Computed values

Calculations on a vacancy on the O sublattice in Y₂Hf₂O₅Se₂ (I4/mmm) (Wyckoff site 8g, x = 0, y = 0.5, z = 0.1) with DD-RSH-CAM (remark: further charges may be stable) yield a transition level above valence band (+2/+1) of 1.22 eV, a transition level below conduction band (+2/+1) of 2.39 eV, a transition level above valence band (+1/0) of 1.79 eV and a transition level below conduction band (+1/0) of 1.83 eV.